Task: estimate the MACE-MPA-0 (machine-learned potential) result for neutral H_i in BaMg4In8 (C2/m, no. 12) (26-atom host supercell, chemical potentials taken from the elemental phases).
Answer: energy of formation 0.06 eV

Task: estimate the HSE06 result for neutral Vac_P (site 2 of 3) in In7NP6 (Imm2, no. 44) (28-atom host supercell, chemical potentials taken from the elemental phases) (remark: doubtful: it includes the strain energy of another functional's geometry).
Answer: energy of formation 2.66 eV

Task: estimate the rVV10 result for neutral Vac_Te in ordered ZrSe1.5Te0.5 (C2/m, no. 12) (36-atom host supercell, chemical potentials taken from the elemental phases).
Answer: energy of formation 2.03 eV

Task: estimate the LDA result for neutral Vac_Cu (site 3 of 3) in Ti4Cu3Al (P4mm, no. 99) (32-atom host supercell, chemical potentials taken from the elemental phases) (remark: doubtful: it includes the strain energy of another functional's geometry).
Answer: energy of formation 1.60 eV

Task: estimate the HSE06 result for neutral Vac_Sc in YSc2Cu (Cmcm, no. 63) (32-atom host supercell, chemical potentials taken from the elemental phases) (remark: doubtful: it includes the strain energy of another functional's geometry).
Answer: energy of formation 2.11 eV

Task: estimate the HSE06 result for neutral H_i in Cd6HgTe7 (P1, no. 1) (28-atom host supercell, chemical potentials taken from the elemental phases) (remark: doubtful: it includes the strain energy of another functional's geometry).
Answer: energy of formation 1.83 eV

Task: estimate the LDA result for neutral Al_i in ordered In0.5Al0.5Sb (Pm, no. 6) (48-atom host supercell, chemical potentials taken from the elemental phases) (remark: doubtful).
Answer: energy of formation 1.89 eV

Task: estimate the HSE06 result for neutral Vac_N (site 1 of 3) in Ta6Nb2CN3 (P2/m, no. 10) (24-atom host supercell, chemical potentials taken from the elemental phases) (remark: doubtful: it includes the strain energy of another functional's geometry).
Answer: energy of formation 2.87 eV

Q: What does r2SCAN give for a neutral Hg-on-Cd antisite (site 3 of 5) in Cd5Hg2ZnS8 (P1) (32-atom cell, from the pure elements)?
A: The energy of formation is 1.22 eV.

Task: estimate the r2SCAN result for neutral Vac_O (next to 2 Bi) in BaBi4O6Cl2 (I4/mmm, no. 139) (26-atom host supercell, chemical potentials taken from the elemental phases) (remark: doubtful: it includes the strain energy of another functional's geometry).
Answer: energy of formation 2.30 eV

Task: estimate the r2SCAN+rVV10 result for neutral Vac_Si (site 2 of 2) in LuSi2NbO8 (I-4, no. 82) (48-atom host supercell, chemical potentials taken from the elemental phases).
Answer: energy of formation 14.13 eV

Q: What does BLYP give for a neutral O vacancy in BaIrSbO6 (P312) (27-atom cell, from the pure elements) (remark: doubtful: it includes the strain energy of another functional's geometry)?
A: The energy of formation is 2.22 eV.